copper niobium sulfide in #121 (temperature: 300) was studied in PET-OMAD, where its lattice thermal conductivity (LTC) along the highest-LTC direction, MLFF-based BTE, 300 K equals 2.27 W/m·K, its lowest principal lattice thermal conductivity (LTC) at 300 K from a phonon BTE calculation with a machine learning potential (MLP) equals 2.08 W/m·K, its κ_L,max/κ_L,min at 300 K (MLIP, BTE) equals 1.09, its average lattice thermal conductivity without isotope scattering at 300 K from the Boltzmann transport equation with a machine-learned interatomic potential equals 2.16 W/m·K, its average phonon broadening relative to mode frequency at 300 K from the BTE with a machine-learning force field equals 2.7 % and its Λ at κ_cum/κ_L = 0.5 (MLP-based phonon BTE, 300 K) equals 38.5 nm.